second intermediate of W-O bond breaking in the aqueous etching of WO3 by HF (modeled with the WO2(OH)-OWO2OH cluster), 6 further explicit waters, etchant at 1 mol/L, a path on which the metal first binds the new group; at this point: with the bond whole and a new group other than water on the metal by ωB97M-V/SMD//B3LYP-D4 -> W-O Wiberg bond order (bond to the leaving group) 0.24, intrinsic atomic orbital charge on the central W 2.11 e, intrinsic atomic orbital charge on the leaving O -0.83 e, W-F Wiberg bond order (new bond) 0.57
the second transition state in the aqueous cleavage of the W-O bond of WO2(OH)-OWO2OH (a cluster model of WO3) by HF, 3 further explicit waters, etchant at 1 mol/L, a path on which the metal first binds the new group; at this point: H transfer by ωB97M-V/SMD//B3LYP-D4 -> W-O Wiberg bond order (bond to the leaving group) 0.82, intrinsic atomic orbital charge on the central W 2.16 e, intrinsic atomic orbital charge on the leaving O -0.84 e